DFT results

Within HSE12s, ordered Hf1.5Ti0.5Pd [P4mm] is found to have a single-crystal elastic constant C33 of 152.7 GPa, a single-crystal elastic constant C44 of 66.58 GPa, a ν_VRH of 0.341, a longitudinal acoustic velocity (polycrystalline average) of 4.208 km s⁻¹, a vt (polycrystal) of 2.068 km s⁻¹ and a Debye characteristic temperature from elastic data of 260.7 K.